DFT results

Calculations on a neutral B atom on Ga's site in H-terminated GaN(000-1) (θ_H = 0.75 ML, cell area 1.05 nm²) with r2SCAN+rVV10 (remark: this method missed its lab check) yield a segregation energy from the 6th to the 2nd atomic layer, negative if favorable of -0.86 eV and an energy of the atom in the fourth layer relative to the sixth layer of -0.07 eV.